Calculations on a neutral Ta vacancy in LiGeTaO5 in C2/c (32-atom cell) with LAK yield a net spin magnetic moment per cell of 5 Bohr magnetons and a highest spin magnetic moment among all atomic sites of 0.808 Bohr magnetons.
Calculations on a neutral Rb-site vacancy (V_Rb) in CsRbSnI₆ in F4̄3m, No. 216 (supercell size: 36 atoms) with DFT-PBE (remark: doubtful: the moment doesn't fit the electron count, so bands are partly filled on this k-mesh) yield a net spin magnetic moment per cell of 0.875 Bohr magnetons and a highest spin magnetic moment among all atomic sites of 0.037 Bohr magnetons.
With DFT-PBEsol, we obtain for a neutral Co-on-Ge antisite in Co4GeSi3 in R3 (32-atom cell) (remark: doubtful: the moment doesn't fit the electron count, so bands are partly filled on this k-mesh) a net spin magnetic moment per cell of 4.453 Bohr magnetons and a highest spin magnetic moment among all atomic sites of 1.737 Bohr magnetons.
Calculations on substitutional P on the O site (P_O) (site 1 of 2) in MnCr₂O₄ in I4₁md, No. 109 (1-in-16 replacement) with revPBE yield a net spin magnetic moment per cell of 1 Bohr magnetons and a highest spin magnetic moment among all atomic sites of 3.742 Bohr magnetons.